Simulation summary

Q: What does harmonic transition-state theory on RPBE//rev-vdW-DF2 give for ligand loss from Mo((CH3)3CN)2* to give Mo((CH3)3CN)* and (CH3)3CN* on Mo(110) (remark: a ligand is bound by another atom than usual; the saddle is mainly another motion than the bond's breaking)?
A: The log10 of the forward rate constant in s⁻¹ (200 °C) is 10.0, the log10 of the forward rate constant in s⁻¹ (300 °C) is 10.6 and the log10 of the forward rate constant in s⁻¹ (400 °C) is 11.0.

Task: estimate the harmonic transition-state theory on RPBE//rev-vdW-DF2 result for the surface reaction N2H4(ads) → 2 NH2(ads) on Ru(0001) with 1.9 preadsorbed Cp ligands per nm² (in-plane cell area 1.59 nm²).
Answer: log10 of the forward rate constant in s⁻¹ (200 °C) 11.6, log10 of the forward rate constant in s⁻¹ (300 °C) 11.9, log10 of the forward rate constant in s⁻¹ (400 °C) 12.1 and log10 of the backward rate constant in s⁻¹ (300 °C, per site at unit coverages) -5.1